DFT results

Ba2RuN3 [Cmce] by DFT-HSE06 => largest unsigned sphere-projected magnetic moment among ruthenium sites 0.42 μB, largest unsigned sphere-projected magnetic moment among nitrogen sites 0.18 μB
EuCu3Mn4O12 [Im-3] by DFT-HSE06 => largest unsigned sphere-projected magnetic moment among europium sites 5.96 μB, largest unsigned sphere-projected magnetic moment among manganese sites 2.91 μB, largest unsigned sphere-projected magnetic moment among copper sites 0.73 μB
monoclinic Na₂AgIrF₈ [P2/m] by DFT-HSE06 => largest unsigned sphere-projected magnetic moment among iridium sites 0.56 μB, largest unsigned sphere-projected magnetic moment among silver sites 0.55 μB, largest unsigned sphere-projected magnetic moment among fluorine sites 0.11 μB
WOTe7Cl5 [Pcca] by DFT-HSE06 => largest unsigned sphere-projected magnetic moment among tungsten sites 0.32 μB
orthorhombic Pb₂Mn₂O₅ [Pnma] by DFT-HSE06 => largest unsigned sphere-projected magnetic moment among manganese sites 3.36 μB
CaMn(SeO4)2 [R-3] by DFT-HSE06 => largest unsigned sphere-projected magnetic moment among manganese sites 4.32 μB
trigonal Ba₃Sc₂NbO₉ [P3̄m1] by DFT-HSE06 => largest unsigned sphere-projected magnetic moment among oxygen sites 0.29 μB
KCuFe2Cl8 [P-3] by DFT-HSE06 => largest unsigned sphere-projected magnetic moment among iron sites 3.90 μB, largest unsigned sphere-projected magnetic moment among chlorine sites 0.15 μB
orthorhombic Mn₂UPuO₈ [Cmmm] by DFT-HSE06 => largest unsigned sphere-projected magnetic moment among manganese sites 3.73 μB, largest unsigned sphere-projected magnetic moment among plutonium sites 2.88 μB, largest unsigned sphere-projected magnetic moment among uranium sites 0.17 μB, largest unsigned sphere-projected magnetic moment among oxygen sites 0.17 μB
trigonal YbSnTeO₆ [P312] by DFT-HSE06 => largest unsigned sphere-projected magnetic moment among ytterbium sites 0.37 μB
tetragonal Rb₂CuCdF₆ [P4/mmm] by DFT-HSE06 => largest unsigned sphere-projected magnetic moment among copper sites 0.84 μB
rhombohedral Ba₄AgF₁₀ [R3̄m] by DFT-HSE06 => largest unsigned sphere-projected magnetic moment among silver sites 0.64 μB
trigonal CsBaCrCl₆ [P312] by DFT-HSE06 => largest unsigned sphere-projected magnetic moment among chromium sites 2.78 μB
orthorhombic TlPb₂IrO₈ [Cmmm] by DFT-HSE06 => largest unsigned sphere-projected magnetic moment among iridium sites 0.89 μB, largest unsigned sphere-projected magnetic moment among oxygen sites 0.11 μB
Cu3Mn3O8 [R-3m] by DFT-HSE06 => largest unsigned sphere-projected magnetic moment among manganese sites 2.98 μB, largest unsigned sphere-projected magnetic moment among copper sites 0.75 μB, largest unsigned sphere-projected magnetic moment among oxygen sites 0.15 μB
Mg2TaWO6 [R3] by DFT-HSE06 => largest unsigned sphere-projected magnetic moment among tungsten sites 1.43 μB
K4Pa3Si4O17 [C2/m] by DFT-HSE06 => largest unsigned sphere-projected magnetic moment among protactinium sites 0.74 μB
monoclinic BaAg₂IrF₈ [P2/m] by DFT-HSE06 => largest unsigned sphere-projected magnetic moment among iridium sites 0.54 μB
alpha-MnMoO4 [C2/m] by DFT-HSE06 => largest unsigned sphere-projected magnetic moment among manganese sites 4.18 μB
Fe2CrO4 [P41] by DFT-HSE06 => largest unsigned sphere-projected magnetic moment among iron sites 3.79 μB, largest unsigned sphere-projected magnetic moment among chromium sites 2.40 μB
monoclinic CrNb₂O₆ [C2/m] by DFT-HSE06 => largest unsigned sphere-projected magnetic moment among chromium sites 3.12 μB
monoclinic Tl₂MnIn₂Cl₆ [C2/m] by DFT-HSE06 => largest unsigned sphere-projected magnetic moment among manganese sites 4.51 μB
monoclinic CrVO₄ [P2/c] by DFT-HSE06 => largest unsigned sphere-projected magnetic moment among chromium sites 2.39 μB; vs measured: CrVO4 (CrVO4 type, Cmcm): ordered moment = 2.1 μB (for Cr, neutron diffraction)
rhombohedral K₂PbMnBr₆ [R3̄] by DFT-HSE06 => largest unsigned sphere-projected magnetic moment among manganese sites 4.55 μB
rhombohedral UPuO₄ [R3̄m] by DFT-HSE06 => largest unsigned sphere-projected magnetic moment among plutonium sites 3.75 μB, largest unsigned sphere-projected magnetic moment among uranium sites 1.67 μB
monoclinic Li₄MnTiO₆ [C2] by DFT-HSE06 => largest unsigned sphere-projected magnetic moment among manganese sites 2.63 μB
trigonal TlNiCoCl₆ [P312] by DFT-HSE06 => largest unsigned sphere-projected magnetic moment among nickel sites 1.68 μB
cubic CeNiF₆ [Fm3̄m] by DFT-HSE06 => largest unsigned sphere-projected magnetic moment among nickel sites 1.76 μB
hexagonal Cs₃W₂Cl₉ [P6₃/mmc] by DFT-HSE06 => largest unsigned sphere-projected magnetic moment among tungsten sites 1.64 μB
orthorhombic Sr₂SmCu₂GaO₇ [Ima2] by DFT-HSE06 (remark: 4f moments left out) => largest unsigned sphere-projected magnetic moment among copper sites 0.68 μB
orthorhombic Cs₃Cu₂Cl₇ [Ccce] by DFT-HSE06 => largest unsigned sphere-projected magnetic moment among copper sites 0.64 μB
Ca2MnO3 [I4/mmm] by DFT-HSE06 => largest unsigned sphere-projected magnetic moment among manganese sites 4.29 μB